First-principles data

When bis(ethylcyclopentadienyl)ruthenium adsorbed on a full inhibitor layer of (dimethylamino)trimethylsilane (bound by SiMe3(NMe2) → SiC3H9* + C2H6N*; 1.2 per nm²), less one molecule per cell, on (2×1) oxygen-covered W(110) surface (½ ML in threefold sites) (A = 1.70 nm², P = 10 Pa) is calculated with transition-state theory on rev-vdW-DF2//r2SCAN+rVV10 (remark: not checked against measurements; with estimated vibrations), the log10 of the equilibrium fractional coverage by the intact molecule, ignoring reactions (250 °C) is -5.5.

When the reaction [C6H6N]H* + Ru(EtCp)2 → [C6H6N]Ru(EtCp)* + EtCpH (Ru(EtCp)2 = bis(ethylcyclopentadienyl)ruthenium) at a full inhibitor layer of aniline (bound by aniline → aniline*; 3.3 per nm²) on amorphous HfO2 with 6.7 F per nm² (1.19 nm² cell) is calculated with r2SCAN+rVV10 (remark: a spectator ligand has slipped on or left its metal; one patch of a glass that a learned potential made; the slab has a lower form), the Bader charge of the reacting N atom at the transition state is -1.14 e, the Bader charge of the reacting H atom at the transition state is 0.10 e, the Bader charge of the reacting Ru atom at the transition state is 0.75 e and the Bader charge of the reacting C atom at the transition state is -0.08 e.

When the reaction HfCp(NMe2)3 → C11H22HfN3* + H* (by C-H scission; HfCp(NMe2)3 = (cyclopentadienyl)tris(dimethylamido)hafnium) at a full inhibitor layer of butyltrihydroxysilane (bound by Si(nBu)(OH)3 → SiC4H11O3* + ½ H2; 5.4 per nm²) on pristine Cu(111) (A = 1.48 nm², P = 10 Pa) is calculated with transition-state theory on r2SCAN+rVV10 (remark: not checked against measurements; a surface atom is drawn up, over an unknown barrier; from a constrained structure, not a true saddle; the final products' energy is unknown; the reference layer relaxed to a lower form; with estimated vibrations), the log10 of the net rate per site in s⁻¹, ignoring competing reactions (150 °C) is -43.6, the log10 of the net rate per site in s⁻¹, ignoring competing reactions (250 °C) is -35.8 and the log10 of the net rate per site in s⁻¹, ignoring competing reactions (350 °C) is -30.4.

When the reaction [C7H5O2]* + HfCl4 → Cl* + [C7H5O2]HfCl3 at a full inhibitor layer of benzoic acid (bound by PhCOOH + OH* → C7H5O2* + H2O; 3.4 per nm²) on amorphous SiO₂ with 4.1 OH/nm² (A = 1.45 nm², P = 10 Pa) is calculated with transition-state theory on r2SCAN+rVV10 (remark: not checked against measurements; an unconfirmed saddle; one patch of a glass that a learned potential made; the slab has a lower form; with estimated vibrations), the log10 of the net rate per site in s⁻¹, ignoring competing reactions (150 °C) is -4.6, the log10 of the net rate per site in s⁻¹, ignoring competing reactions (250 °C) is -3.9 and the log10 of the net rate per site in s⁻¹, ignoring competing reactions (350 °C) is -3.4.

We ran transition-state theory on r2SCAN+rVV10 on RuO4 adsorbed on a full inhibitor layer of 1-hexyne (bound by BuCCH → C6H9* + ½ H2; 5.6 per nm²), less one molecule per cell, on bare TiN(100) (1.78 nm² cell, gas at 10 Pa) (remark: not checked against measurements; its electronic state is in doubt; the adsorbed precursor is ionized, so this holds only at about one per cell; with estimated vibrations) and found that its log10 of the equilibrium fractional coverage by the intact molecule, ignoring reactions (250 °C) is -2.4.

When the reaction C8H17S* + H2O → OctSH + OH* at a full inhibitor layer of 1-octanethiol (bound by OctSH → C8H17S* + ½ H2; 5.7 per nm²) on pristine Ru(0001) (A = 1.57 nm², P = 10 Pa) is calculated with transition-state theory on rev-vdW-DF2//r2SCAN+rVV10 (remark: r2SCAN+rVV10 missed its lab check on layers' densities and losses), the Arrhenius activation energy of the reaction from the adsorbed state (250 °C) is 1.75 eV, the log10 of the rate constant of the reaction from the adsorbed state in s⁻¹ (250 °C) is -4.6, the log10 of the reverse rate constant in s⁻¹ (250 °C) is 12.7, the Arrhenius activation energy of desorption of the gaseous product (250 °C) is 0.88 eV, the log10 of the rate constant of desorption of the gaseous product in s⁻¹ (250 °C) is 11.7 and the log10 of the reaction probability per collision (250 °C) is -20.3.

When the reaction Ru(C5H5)Et(CO)2* + H2 → RuHEt(CO)2* + CpH on amorphous Si3N4 with 4.3 NH2 and 4.3 NH per nm², carrying the product of RuCpEt(CO)2 → RuC9H10O2* (with new covalent bonds) (A = 1.16 nm², P = 10 Pa) is calculated with transition-state theory on optB88-vdW//r2SCAN+rVV10 (remark: not checked against measurements; its edge-sharing tetrahedra may be unusually reactive; one patch of a glass that a learned potential made; the reference surface relaxed to a lower form; the slab has a lower form), the Arrhenius activation energy of the reaction from the adsorbed state (250 °C) is 1.71 eV, the log10 of the rate constant of the reaction from the adsorbed state in s⁻¹ (250 °C) is -5.2, the log10 of the reverse rate constant in s⁻¹ (250 °C) is 9.5, the Arrhenius activation energy of desorption of the gaseous product (250 °C) is 0.70 eV, the log10 of the rate constant of desorption of the gaseous product in s⁻¹ (250 °C) is 10.7 and the log10 of the reaction probability per collision (250 °C) is -18.0.